First-principles data

Calculations on holes in Li2PtH6 (space group Fm-3m, no. 225) with HSE06 + spin-orbit coupling yield a Seebeck coefficient α for a doping density of 1e+18/cm³ at 900 K of 823 μV/K, a Seebeck coefficient α for a doping density of 1e+19/cm³ at 900 K of 625 μV/K, a Seebeck coefficient α for a doping density of 1e+20/cm³ at 900 K of 426 μV/K and a Seebeck coefficient α for a doping density of 1e+21/cm³ at 900 K of 228 μV/K.